Simulation summary

## Mg4PdAu2 [R-3m]
DFT (PBEsol) results
density of states within about 0.2 eV of the Fermi energy: 0.322 states/eV per atom
GH: 34.86 GPa
Young's modulus E in the Hill approximation: 91.06 GPa
elastic tensor component C11: 127.3 GPa
elastic tensor component C12: 62.11 GPa
elastic tensor component C13: 50.18 GPa

## La2Pt2In [P4/mbm], (100) slab, film 3.9 angstroms in thickness
MS0 results
remark: doubtful
density of states within about 0.2 eV of the Fermi energy: 0.826 states/eV per atom

## Sr3Pd2Sn3 [C2/m]
HSE12s results
density of states within about 0.2 eV of the Fermi energy: 0.419 states/eV per atom

## Nb2CoSi2 [C2/m]
DFT (PBEsol) results
density of states within about 0.2 eV of the Fermi energy: 0.547 states/eV per atom

## HfZrMo, (100) film, thickness of about 8 Å, with substitution of the outermost Zr by Sc
DFT (PBEsol) results
density of states within about 0.2 eV of the Fermi energy: 1.366 states/eV per atom

## Ti3Zn2O [P4_132], (001) slab, film 10.1 angstroms in thickness
WC results
density of states within about 0.2 eV of the Fermi energy: 0.898 states/eV per atom

## LaPdGe2Si [I4mm], (100) slab, film 8.9 angstroms in thickness
HSE12s results
density of states within about 0.2 eV of the Fermi energy: 0.261 states/eV per atom

## Ti2CSb [R-3m], (11-20) slab, film 9.6 angstroms in thickness
HISS results
density of states within about 0.2 eV of the Fermi energy: 0.385 states/eV per atom

## PtCu2Al [C2/m], (010) surface, 5.5 Å film
hybrid DFT (HSE06) results
density of states within about 0.2 eV of the Fermi energy: 0.352 states/eV per atom

## Nb6MoCr [I4/mmm]
DFT (PBEsol) results
density of states within about 0.2 eV of the Fermi energy: 1.067 states/eV per atom
GH: 46.31 GPa
Young's modulus E in the Hill approximation: 129.0 GPa
elastic tensor component C11: 260.7 GPa
elastic tensor component C12: 203.5 GPa
elastic tensor component C13: 142.6 GPa

## Zr4AlC2Sb [P-6m2], (11-20) slab, film 5.0 angstroms in thickness
SOGGA results
density of states within about 0.2 eV of the Fermi energy: 0.657 states/eV per atom

## face-centered cubic platinum, (311) slab, film 4.7 angstroms in thickness
DFT (PBEsol) results
density of states within about 0.2 eV of the Fermi energy: 1.478 states/eV per atom

## CoGa3 [P4_2/mnm], (100) slab, film 15.5 angstroms in thickness
DFT (PBEsol) results
density of states within about 0.2 eV of the Fermi energy: 0.487 states/eV per atom

## Y2PtSi [Amm2], (010) surface, 9.9 Å film
rev-vdW-DF2 results
density of states within about 0.2 eV of the Fermi energy: 0.854 states/eV per atom

## VMoP2 [P-3m1]
LDA (VWN) results
density of states within about 0.2 eV of the Fermi energy: 0.469 states/eV per atom
mean Fermi speed: 3.730 10⁵ m/s

## MnFeHfSi2 [I-4m2], (100) slab, film 3.7 angstroms in thickness
DFT (r2SCAN) results
density of states within about 0.2 eV of the Fermi energy: 0.845 states/eV per atom
spin polarization around the Fermi energy: -40.68 %
largest local magnetic moment (spin contribution): 2.909 μ_B

## Ti2VGe2 [P4/mbm], (101) slab, film 10.8 angstroms in thickness
hybrid DFT (HSE06) results
density of states within about 0.2 eV of the Fermi energy: 0.430 states/eV per atom

## FeCoNi4 [Pmm2], (110) slab, film 6.0 angstroms in thickness
hybrid DFT (HSE06) results
density of states within about 0.2 eV of the Fermi energy: 0.302 states/eV per atom
largest local magnetic moment (spin contribution): 3.330 μ_B

## VPd2 [Immm]
HLE17 results
density of states within about 0.2 eV of the Fermi energy: 0.904 states/eV per atom
mean Fermi speed: 3.706 10⁵ m/s

## Mg2AuSn [P4/mmm], (110) slab, film 9.2 angstroms in thickness
DFT (PBEsol) results
remark: doubtful
density of states within about 0.2 eV of the Fermi energy: 0.402 states/eV per atom

## Fr2WOCl5 [I4mm], (100) slab, film 14.3 angstroms in thickness
HISS results
density of states within about 0.2 eV of the Fermi energy: 0.525 states/eV per atom

## Co2Fe [I4/mcm], (101) slab, film 6.8 angstroms in thickness
DFT (PBEsol) results
density of states within about 0.2 eV of the Fermi energy: 1.191 states/eV per atom
spin polarization around the Fermi energy: -57.61 %
largest local magnetic moment (spin contribution): 2.806 μ_B

## VW2Cr3 [P4/mmm], (101) slab, film 11.2 angstroms in thickness
DFT (PBEsol) results
density of states within about 0.2 eV of the Fermi energy: 0.805 states/eV per atom

## LaFeAl4 [Pmma], (001) slab, film 20.7 angstroms in thickness
DFT (r2SCAN) results
density of states within about 0.2 eV of the Fermi energy: 0.610 states/eV per atom

## V2MnRu3 [P4/mmm]
hybrid DFT (HSE06) results
remark: not the ground state
density of states within about 0.2 eV of the Fermi energy: 0.354 states/eV per atom
spin polarization around the Fermi energy: 58.10 %
largest local magnetic moment (spin contribution): 4.100 μ_B

## Zr2PdH2 [I4/mmm], (100) slab, film 7.9 angstroms in thickness
r²SCAN+D3(BJ)-ATM results
density of states within about 0.2 eV of the Fermi energy: 0.753 states/eV per atom

## HfZr2TiN4 [P4mm], (110) slab, film 6.7 angstroms in thickness
DFT (r2SCAN) results
remark: doubtful
density of states within about 0.2 eV of the Fermi energy: 0.380 states/eV per atom

## NbNi3 [P6_3/mmc], (10-10) slab, film 8.8 angstroms in thickness
DFT (PBEsol) results
density of states within about 0.2 eV of the Fermi energy: 0.519 states/eV per atom

## NbCo6Al5 [Cmmm], (010) surface, 18.3 Å film
vdW-DF2 results
density of states within about 0.2 eV of the Fermi energy: 0.590 states/eV per atom
spin polarization around the Fermi energy: 19.15 %
largest local magnetic moment (spin contribution): 0.388 μ_B

## Ra2Sn [Fm-3m], (111) slab, film 14.7 angstroms in thickness
WC results
density of states within about 0.2 eV of the Fermi energy: 0.567 states/eV per atom

## BaMgAg [I4/mmm], (100) slab, film 4.7 angstroms in thickness
PBEsol+D3(BJ) results
density of states within about 0.2 eV of the Fermi energy: 0.702 states/eV per atom

## La2Cr2CSi2 [I4/mmm], (100) slab, film 4.0 angstroms in thickness
DFT (r2SCAN) results
density of states within about 0.2 eV of the Fermi energy: 0.221 states/eV per atom
spin polarization around the Fermi energy: 98.77 %
largest local magnetic moment (spin contribution): 3.039 μ_B